First-principles data

Within RPBE//rev-vdW-DF2, C–SiCl2 bond scission in cyclo[C(CH3)(SiCl2)CHCHCHCH]* giving (MeCp)* + SiCl2* on Si-terminated HfSi(210) (lattice axes b < c < a) is found to have a forward barrier Ea,fwd, referenced to the adsorbed reactant of 0.14 eV. Within r²SCAN, Ni at the (11-24)[1-100] symmetric tilt grain boundary in hcp Ru (one solute atom per 0.65 nm²) (remark: not checked against measurements; the host has moments that may be an artifact) is found to have an energy change on moving the solute from a substitutional site in bulk Ru to its most stable site on either fracture surface of -0.90 eV. Mg substituting for Ni in amorphous Ni60Nb40 (mean across local environments, one per site) was studied in r²SCAN (remark: not checked against measurements; a learned potential made the glass; only 2 sites gave a value), where its E_sub with μ_Mg and μ_Ni set to the bulk elements equals 1.37 eV. Aluminum incorporated on the silicon sublattice paired with carbon incorporated on the silicon sublattice (Al_Si–C_Si) in low quartz (SiO2) (total spin moment of 1 μB in the 0 charge state and 0 μB in the -1 charge state) was studied in HSE06, where its (0/−1) defect level above the top of the valence band equals 2.04 eV and its (0/−1) defect level below the bottom of the conduction band equals 5.78 eV. Within HSE06, zirconium incorporated on the hafnium sublattice (Zr_Hf) in HfO2 (space group Pca21) (charge -1, spin 1/2, about C1 symmetry, nucleus: Hf with 7 O at 2.05 to 2.23 Å, 3.39 Å from the atom with the most spin) (remark: hardly checked against measurements for such a metal; the electron may be partly the host's own; the isotropic part lacks core polarization) is found to have a ¹⁷⁷Hf Fermi contact hyperfine interaction of -4.97 MHz and a ¹⁷⁷Hf anisotropic hyperfine parameter b (A∥ = a + 2b) of 0.82 MHz. Within r²SCAN, copper incorporated on the gallium sublattice (Cu_Ga) in hexagonal GaN (charge -2, atom: Cu with 4 N at 2.03 to 2.08 Å, part of the defect) is found to have a QTAIM atomic charge of Cu in the ground state of 0.58 e. Within r²SCAN+rVV10//rev-vdW-DF2, the Zn(C2H5)2 adsorbate on Ir(111) precovered with acetylacetonate (acac) at an areal density of 3.1 nm⁻² (1.61 nm² cell, acac: acetylacetonate) (remark: the layer has a lower arrangement that the search missed; the search may have missed a lower arrangement of the layer; a rough estimate, and no saddle) is found to have an energy barrier for the molecule to penetrate the adlayer, relative to the gas phase of 0.43 eV. interstitial H near the Al2O3/In-terminated InAs(001) interface (7.1 Å into the InAs from interface 1, the upper cation-terminated (001) face of InAs against Al2O3, bonded to 1 As at charge +1, bonded to 1 In at charge -1, Fermi level at the VBM of InAs, against H2 molecules) was studied in HSE06 (remark: one site in one model; not checked against measurements), where its E_form(q = +1) equals 0.46 eV and its E_form(q = 0) equals 1.80 eV. One impact of a neutral 5 eV F atom on Si(100)-(2×1), with one Br on each dimer atom (incident along the normal, aimed at a point 0.1 Å from the highest Si atom, on a line that passes 0.77 Å from Br 2.1 Å above the top and 0.10 Å from Si at the top, slab at 0 K, depths below the host's highest atom, negative above it) was studied in r²SCAN molecular dynamics (remark: one trajectory, not a mean), where its lattice kinetic energy of the slab at time 160.3 fs equals 0.87 eV and its lattice kinetic energy of the slab at time 538.3 fs equals 1.57 eV. Within DD-PBE0 on HSE06 geometries, lithium incorporated on the gallium sublattice paired with sulfur incorporated on the oxygen sublattice (Li_Ga–S_O) in β-Ga2O3 (space group C2/m) (charge -1, spin 1/2, on the Ga site with 4 O at a mean 1.84 Å and the O site with 3 Ga at a mean 1.91 Å, about Cs symmetry, nucleus: Li with 3 O at 1.82 to 1.83 Å and 1 S at 2.37 Å, part of the defect, 2.37 Å from the atom with the most spin) (remark: this charge is never the stable one) is found to have an isotropic HFCC of ⁷Li of -2.08 MHz, a lithium-7 axial hyperfine parameter (A∥ − a_iso)/2 of 1.71 MHz, a ⁷Li quadrupole coupling constant (QCC) of -0.38 MHz and a ∫(ρ↑ − ρ↓) dV over the atom's Voronoi cell of 0.010 electrons. Pca2₁ HfO2 with 6.25% Er on cation sites, compensated by vacancies on 1.56% of O sites (ε = -2% (biaxial), (001) film, Hf30Er2O63 SQS supercell, uniform P reversal, spacer and polar layers trading places) was studied in r²SCAN+rVV10 (remark: 4f levels left out), where its cell volume per cation at the saddle point equals 32.50 Å³ and its calculated Eg (at the transition state) equals 4.21 eV. Within r²SCAN+rVV10, the reaction N-Zr(NMe2)3* + NH3 + NH3 → N-Zr(NH2)(NMe2)2* + HNMe2 + NH3 (co-reactant's ligand exchange; following N-H* + Zr(NMe2)4 → N-Zr(NMe2)3* + HNMe2; the grafted Zr is bonded to one NH and one NH2 of the surface) on β-Si3N4(0001) with 6.0 NH2 and 6.0 NH per nm² (1.50 nm² cell) is found to have a ZPE(TS) − ZPE(adsorbed reactants) of -0.16 eV, a zero-point energy correction to the transition-state energy relative to the separated reactants of 0.03 eV and a ΔZPE (separated reactants → separated products) of 0.06 eV. Within r²SCAN+rVV10, La-substituted wurtzite ZnO (cation-site fraction 8.33%) with compensating cation vacancies (cation-site fraction 4.17%) (zero pressure, single Zn42La4O48 SQS realization, lowest switching path found with all atoms free to move independently, 48 f.u.) (remark: not checked against measurements) is found to have a ferroelectric switching energy barrier of 60.3 meV per formula unit. the gas-phase ion-pair formation e⁻ + YCl3(NCMe) → YCl3⁻ + MeCN⁺ + e⁻ (NCMe: acetonitrile) was studied in CCSD(T)//ωB97X-D3(BJ) (remark: not checked against measurements), where its thermochemical threshold at 0 K equals 11.96 eV. Within rev-vdW-DF2, MoSSe bilayer on the AbA BcB-to-AbA CaC sliding path, upper layer Se-Mo-S and lower layer S-Mo-Se (bottom to top) (at 1 GPa vertical pressure, sites listed from the bottom up, capitals for anions) (remark: not checked against measurements; sensitive to the choice of valence shells) is found to have an interlayer slip barrier of 21.45 meV per unit cell, a sliding barrier per area ΔE/A of 2.377 meV/Å² and a maximum lateral force per unit area during interlayer sliding of 644 MPa. The reaction O-H* + InEt3 → O-InEt2* + C2H6 (first ligand exchange) on hydroxylated α-phase Al2O3(0001) at 15.3 bridging OH per nm² (cell area 1.37 nm²) was studied in HSE06-D3(BJ)//r²SCAN+rVV10 (remark: not checked against measurements), where its ΔE_ads of the pre-reaction complex (negative when bound) equals -1.52 eV, its energy of the separated products relative to the separated reactants equals -1.89 eV, its reaction energy from isolated reactants to adsorbed products (before desorption) equals -2.20 eV and its energy change on desorption of the product molecule (adsorbed → gas) equals 0.31 eV.